DFT results

According to ωB97M-V/SMD//B3LYP-D4, the fifth transition state in the aqueous cleavage of the Si-N bond of Si(NH2)3-NH2 (a cluster model of silicon nitride) by H3PO4 (4 further explicit waters, etchant at 1 mol/L, associative path; at this point: H transfer) has a Si-N Wiberg bond order (bond to the leaving group) of 0.44, an IAO net charge q(Si) of the central atom of 1.73 e and an IAO-derived partial atomic charge on the N being displaced of -0.75 e.

At the ωB97M-V/SMD//B3LYP-D4 level, the third transition state in the aqueous cleavage of the Si-N bond of Si(NH2)2-NH in the ring Si(NH2)2NH(SiH2NH)3 (a cluster model of silicon nitride) by water (helped by H3PO4) (3 further explicit waters, etchant at 1 mol/L, associative path; at this point: Si-O forms) shows a Si-N Wiberg bond order (bond to the leaving group) of 0.73, an IAO net charge q(Si) of the central atom of 1.72 e, an IAO-derived partial atomic charge on the N being displaced of -1.17 e and a bond order (Wiberg) of the nascent Si–O bond of 0.12.

At the ωB97M-V/SMD//B3LYP-D4 level, the fifth intermediate in the aqueous cleavage of the Si-N bond of SiF2-NH in the ring SiF2NH(SiH2NH)3 (a cluster model of silicon nitride) by HF (3 further explicit waters, etchant at 1 mol/L, associative path; at this point: adduct) shows a Si-N Wiberg bond order (bond to the leaving group) of 0.44, an IAO net charge q(Si) of the central atom of 1.91 e, an IAO-derived partial atomic charge on the N being displaced of -0.95 e and a Wiberg bond index (WBI) for the new Si-O bond of 0.55.

According to ωB97M-V/SMD//B3LYP-D4, INT2, aqueous Si–N bond cleavage of silicon nitride cluster Si(NH2)2(OH)–NHSiH3 by F⁻ (1 further explicit water, etchant at 1 mol/L, associative path; at this point: adduct) has a Si-N Wiberg bond order (bond to the leaving group) of 0.34, an IAO net charge q(Si) of the central atom of 1.80 e, an IAO-derived partial atomic charge on the N being displaced of -0.98 e and a Wiberg bond index (WBI) for the new Si-F bond of 0.49.

At the ωB97M-V/SMD//B3LYP-D4 level, the second intermediate in the aqueous cleavage of the Si-N bond of Si(OSiH3)3-NHSiH3 (a cluster model of silicon oxynitride) by H2F3⁻ (3 further explicit waters, etchant at 1 mol/L, associative path; at this point: adduct) shows a Si-N Wiberg bond order (bond to the leaving group) of 0.46, an IAO net charge q(Si) of the central atom of 1.87 e, an IAO-derived partial atomic charge on the N being displaced of -0.95 e and a Wiberg bond index (WBI) for the new Si-F bond of 0.48.

According to ωB97M-V/SMD//B3LYP-D4, the first TS in the aqueous-phase, NH3-promoted hydrolysis of the Si-N bond of silicon nitride modeled as the cluster Si(NH2)F2-NHSiH3 (3 further explicit waters, etchant at 1 mol/L, associative path; at this point: Si-O forms and H transfer) has a Si-N Wiberg bond order (bond to the leaving group) of 0.81, an IAO net charge q(Si) of the central atom of 1.94 e, an IAO-derived partial atomic charge on the N being displaced of -1.20 e and a bond order (Wiberg) of the nascent Si–O bond of 0.08.

According to ωB97M-V/SMD//B3LYP-D4, the first intermediate in the aqueous cleavage of the Si-N bond of Si(NH2)F2-N(SiH3)2 (a cluster model of silicon nitride) by HF2⁻ with NH4⁺ (3 further explicit waters, etchant at 1 mol/L, its parts already together, associative path; at this point: adduct) has a Si-N Wiberg bond order (bond to the leaving group) of 0.71, an IAO net charge q(Si) of the central atom of 1.91 e and an IAO-derived partial atomic charge on the N being displaced of -1.33 e.

At the ωB97M-V/SMD//B3LYP-D4 level, the first transition state in the aqueous cleavage of the Si-N bond of Si(NH2)2(OH)-NHSiH3 (a cluster model of silicon nitride) by acid hydrolysis with H3O⁺ (1 further explicit water, etchant at 1 mol/L, associative path; at this point: Si-O forms) shows a Si-N Wiberg bond order (bond to the leaving group) of 0.77, an IAO net charge q(Si) of the central atom of 1.80 e, an IAO-derived partial atomic charge on the N being displaced of -1.21 e and a bond order (Wiberg) of the nascent Si–O bond of 0.18.

According to ωB97M-V/SMD//B3LYP-D4, the fifth intermediate in the aqueous cleavage of the Si-N bond of Si(NH2)2(OH)-N(SiH3)2 (a cluster model of silicon nitride) by two HF (3 further explicit waters, etchant at 1 mol/L, its parts already together, associative path; at this point: adduct) has a Si-N Wiberg bond order (bond to the leaving group) of 0.37, an IAO net charge q(Si) of the central atom of 1.83 e and an IAO-derived partial atomic charge on the N being displaced of -1.08 e.

At the ωB97M-V/SMD//B3LYP-D4 level, the second intermediate in the aqueous cleavage of the Si-N bond of Si(NH2)(OH)2-N(SiH3)2 (a cluster model of silicon nitride) by two HF (3 further explicit waters, etchant at 1 mol/L, its parts already together, associative path; at this point: adduct) shows a Si-N Wiberg bond order (bond to the leaving group) of 0.58, an IAO net charge q(Si) of the central atom of 1.84 e and an IAO-derived partial atomic charge on the N being displaced of -1.33 e.

At the ωB97M-V/SMD//B3LYP-D4 level, the fourth intermediate in the aqueous cleavage of the Si-N bond of Si(NHSiH3)2F-NHSiH3 (a cluster model of silicon nitride) by acid hydrolysis with H3O⁺ (3 further explicit waters, etchant at 1 mol/L, associative path; at this point: adduct) shows a Si-N Wiberg bond order (bond to the leaving group) of 0.44, an IAO net charge q(Si) of the central atom of 1.81 e, an IAO-derived partial atomic charge on the N being displaced of -0.94 e and a Wiberg bond index (WBI) for the new Si-O bond of 0.74.

At the ωB97M-V/SMD//B3LYP-D4 level, the first intermediate in the aqueous cleavage of the Si-N bond of Si(NHSiH3)(OH)2-NHSiH3 (a cluster model of silicon nitride) by OH⁻ with N(CH3)4⁺ (3 further explicit waters, etchant at 1 mol/L, its parts already together, associative path; at this point: adduct) shows a Si-N Wiberg bond order (bond to the leaving group) of 0.68, an IAO net charge q(Si) of the central atom of 1.76 e and an IAO-derived partial atomic charge on the N being displaced of -1.16 e.

According to ωB97M-V/SMD//B3LYP-D4, the third reaction intermediate for HF-induced rupture of the Si-N bond in a SiF3-NHSiH3 cluster representing silicon nitride, in aqueous solution (6 further explicit waters, etchant at 1 mol/L, associative path; at this point: adduct) has a Si-N Wiberg bond order (bond to the leaving group) of 0.44, an IAO net charge q(Si) of the central atom of 1.98 e, an IAO-derived partial atomic charge on the N being displaced of -0.94 e and a Wiberg bond index (WBI) for the new Si-O bond of 0.44.

According to ωB97M-V/SMD//B3LYP-D4, the second intermediate in the aqueous cleavage of the Si-N bond of Si(NH2)(OH)2-N(SiH3)2 (a cluster model of silicon nitride) by F⁻ with NH4⁺ (3 further explicit waters, etchant at 1 mol/L, its parts already together, associative path; at this point: adduct) has a Si-N Wiberg bond order (bond to the leaving group) of 0.56, an IAO net charge q(Si) of the central atom of 1.80 e, an IAO-derived partial atomic charge on the N being displaced of -1.32 e and a Wiberg bond index (WBI) for the new Si-F bond of 0.46.

According to ωB97M-V/SMD//B3LYP-D4, the sixth transition state in the aqueous cleavage of the Si-N bond of Si(NH2)2(OH)-NHSiH3 (a cluster model of silicon nitride) by HF with acetic acid (3 further explicit waters, etchant at 1 mol/L, its parts already together, associative path; at this point: Si-N breaks) has a Si-N Wiberg bond order (bond to the leaving group) of 0.13, an IAO net charge q(Si) of the central atom of 1.86 e and an IAO-derived partial atomic charge on the N being displaced of -1.00 e.